Computed values

| formula | functional | theoretical direct bandgap E_g,dir (G0W0 with SOC) [eV] | theoretical direct QP gap minus fundamental QP gap (G_0W_0, SOC included) [eV] |
|---|---|---|---|
| orthorhombic PbCl2 | G0W0 from r2SCAN (with r2SCAN's spin-orbit coupling added) | 5.11 | 0.16 |